Crystal & Symmetry & Case & Method & Result \\
\hline
(101) Co$_2$RbSe$_2$ surface & I4/mmm & 11.0 Å film & r2SCAN & DOS within ~0.2 eV of E$_F$ 0.452 states/eV per atom; degree of spin polarisation around E$_F$ 15.11 %; max. atomic spin moment m$_s$ 1.913 Bohr magnetons \\
CrRu3 & Pmmn & - & mBEEF & DOS within ~0.2 eV of E$_F$ 0.973 states/eV per atom \\
(001) Al$_3$GaW$_3$Ge$_2$ surface & C2 & 13.3 Å film & PBEsol & DOS within ~0.2 eV of E$_F$ 0.465 states/eV per atom \\
(100) Pt$_2$MnZr surface & I4/mmm & 8.0 Å film & HSE06 & DOS within ~0.2 eV of E$_F$ 0.503 states/eV per atom; degree of spin polarisation around E$_F$ 8.25 %; max. atomic spin moment m$_s$ 4.720 Bohr magnetons \\